First-principles data

DFT-LDA predicts that Sr3WS6 (space group C2/m) has a calculated energy band gap of 0.29 eV.
r²SCAN predicts that TiCo₆Si₅ (space group No. 65) has a DOS within ~0.4 eV of EF of 0.363 states/eV per atom, a degree of spin polarisation around EF of 25.01 % and a highest spin moment of any atom of 1.106 μ_B.
PET-OMat-S (machine-learned potential) predicts that Ti5Rh3 (space group Im-3m) has a bulk modulus B of 161 GPa.
r²SCAN gives Ti₂Cr₂AlC₃ MAX phase a DOS within ~0.4 eV of EF of 0.406 states/eV per atom, a degree of spin polarisation around EF of 27.23 % and a highest spin moment of any atom of 1.924 μ_B.
HISS gives PtCu₃Al₄ (space group No. 229) a calculated energy band gap of 0.00 eV.
PET-MAD-S 1.6 (machine-learned potential) gives Mg₃HgZnTe₅ (space group No. 160) an enthalpy of formation of -0.80 eV atom⁻¹.
r²SCAN gives antiperovskite La3InN (space group Pm-3m) (+4.5% biaxial strain in the (001) plane, other dimensions held) a lowest optical phonon frequency at Γ (imaginary shown as negative) of 65.50 1/cm.
r2SCAN+D3(BJ) predicts that Bi4Sb2Se9 (space group Cm) has an average distance from the Se site to its first coordination shell of 2.938 Å.
MS2 gives YWN₃ (space group No. 11) (remark: doubtful: it includes the strain energy of another functional's geometry) an enthalpy of formation of -1.01 eV atom⁻¹.
HSEsol gives Cu2InGaS4 (space group I-42m) a calculated minimum direct band gap of 1.361 eV and a hole effective mass mh* harmonically averaged over directions of 0.415 mₑ.
GFN1-xTB (tight binding) predicts that In₄AlP₅ (space group No. 119) has a c44 of 34.64 GPa, a Hill-averaged Poisson ratio of 0.329, a HV (empirical estimate) of 4.035 GPa, a longitudinal wave velocity of the polycrystalline aggregate of 5.002 km s⁻¹, a transverse wave speed cT in a polycrystalline solid of 2.524 km s⁻¹ and a θD from elastic constants of 286.7 K.
PET-OMat-S+D3(BJ) (machine-learned potential) gives Sc5YN6 (space group P4/mmm) an enthalpy of formation of -2.06 eV atom⁻¹.
r2SCAN+rVV10 gives SrIn₂O₄ (strontium indate) (space group No. 166) (lattice fixed to that of SrBi₂O₄) a calculated energy band gap of 0.97 eV. Experimentally, unstrained SrIn2O4 (tunnel structure, Pnma) has a band gap of 3.6 eV.
HSE gives TiWSe4 (space group P2/m) (remark: doubtful: it includes the strain energy of another functional's geometry) an enthalpy of formation of -0.75 eV atom⁻¹.
GGA-PBEsol predicts that ReRu₃ (space group No. 194) has a D_calc of 14.96 g/cm^3, an average nearest-neighbor distance ⟨dNN⟩ of 2.648 Å, a cell parameter a of 5.413 Å, a c lattice constant of 4.282 Å and an average distance from the Ru site to its 12 nearest neighbors of 2.679 Å.
DFT-LDA predicts that Li2MoO4 (space group Fd-3m) (remark: doubtful: it includes the strain energy of another functional's geometry) has an enthalpy of formation of -2.43 eV atom⁻¹. Measurements on Li2MoO4 (R-3) find a formation enthalpy of -363.36 kcal/mol, or -2.251 eV/atom (298 K).